First-principles data

Within r²SCAN, a neutral nitrogen monovacancy in Hf4AuC2N [R-3m] is found to have a vacancy-induced change in total magnetic moment of 0.00 Bohr magnetons.
A neutral Se vacancy in CsAsSe3 [P21] was studied in r2SCAN+rVV10, where its vacancy-induced change in total magnetic moment equals 0.00 Bohr magnetons.
A neutral ruthenium monovacancy in BaRu2Ge2 [Fddd] was studied in r²SCAN, where its vacancy-induced change in total magnetic moment equals 0.00 Bohr magnetons.
Within r²SCAN, a neutral cobalt monovacancy in Fe2Co3Si [P-3m1] is found to have a vacancy-induced change in total magnetic moment of -2.17 Bohr magnetons.
A neutral nitrogen monovacancy in Sc2TiN3 [P-3m1] was studied in r²SCAN, where its vacancy-induced change in total magnetic moment equals 0.00 Bohr magnetons.
Within r²SCAN, a neutral oxygen monovacancy in Cu3InO6 [Cmmm] is found to have a vacancy-induced change in total magnetic moment of 0.00 Bohr magnetons.
A neutral barium monovacancy in BaPd5 [P6/mmm] was studied in r²SCAN, where its vacancy-induced change in total magnetic moment equals 0.00 Bohr magnetons.
Within r²SCAN, a neutral magnesium monovacancy in beta-NaFeO2-type MgSnN2 is found to have a vacancy-induced change in total magnetic moment of 2 Bohr magnetons.
Within r²SCAN, a neutral oxygen monovacancy in BaPbTi2O6 [Amm2] is found to have a vacancy-induced change in total magnetic moment of 0.00 Bohr magnetons.
A neutral barium monovacancy in BaPt5 [P6/mmm] was studied in r²SCAN, where its vacancy-induced change in total magnetic moment equals 0.00 Bohr magnetons.
A neutral nickel monovacancy in Fe5Ni4 [I4/mmm] was studied in r²SCAN, where its vacancy-induced change in total magnetic moment equals -0.25 Bohr magnetons.
Within r²SCAN, a neutral platinum monovacancy in Ni7PtSi8 [P-1] is found to have a vacancy-induced change in total magnetic moment of 0.00 Bohr magnetons.
Within r2SCAN+rVV10, a neutral Te vacancy in ZnAlSbTe [R3m] is found to have a vacancy-induced change in total magnetic moment of 0.00 Bohr magnetons.
Within r²SCAN, a neutral strontium monovacancy in Sr4Ir6O19 [I23] is found to have a vacancy-induced change in total magnetic moment of 0.74 Bohr magnetons.
A neutral N vacancy in Th2Zr2N3 [C2/m] was studied in r²SCAN, where its vacancy-induced change in total magnetic moment equals 0.00 Bohr magnetons.
A neutral selenium monovacancy in BaSe3 [P-421m] was studied in r2SCAN+rVV10, where its vacancy-induced change in total magnetic moment equals 0.00 Bohr magnetons.
A neutral nitrogen monovacancy in Mg2ZnBN3 [P63/mmc] was studied in r²SCAN, where its vacancy-induced change in total magnetic moment equals 0.59 Bohr magnetons.
Within r²SCAN, a neutral oxygen monovacancy in ScSnO2 [R-3m] is found to have a vacancy-induced change in total magnetic moment of 0.00 Bohr magnetons.
Within r²SCAN, a neutral nitrogen monovacancy in Y2InN [Cmcm] is found to have a vacancy-induced change in total magnetic moment of 0.43 Bohr magnetons.
A neutral Cd vacancy in HgCd2SeS2 [Cmc21] was studied in r2SCAN+rVV10, where its vacancy-induced change in total magnetic moment equals 0.00 Bohr magnetons.
Within r²SCAN, a neutral germanium monovacancy in Ge5Te6 [R-3m] is found to have a vacancy-induced change in total magnetic moment of 0.00 Bohr magnetons.
A neutral nitrogen monovacancy in Tm3HfN4 [Cmmm] was studied in r²SCAN (remark: 4f moments left out), where its vacancy-induced change in total magnetic moment equals 0.00 Bohr magnetons.
A neutral O vacancy in Li4Ni3Sn3Nb2O16 [Cm] was studied in r2SCAN+U, where its vacancy-induced change in total magnetic moment equals 0.00 Bohr magnetons.
A neutral oxygen monovacancy in K3YSi2O7 [P63/mmc] was studied in r²SCAN, where its vacancy-induced change in total magnetic moment equals 0.00 Bohr magnetons.